1. a-InGaO (In:Ga = 1:2), O atom (bonded to 3 Ga; 3.12 Å from the defect) at interstitial H (charge +1; as a hydroxyl; nearest metals Ga at 2.5 Å, Ga at 2.7 Å, Ga at 2.7 Å, In at 2.7 Å and Ga at 3.3 Å): HSE06 on r2SCAN geometries (remark: such values missed their lab check; a learned potential made the glass) quadrupole coupling C_Q of ¹⁷O 6.69 MHz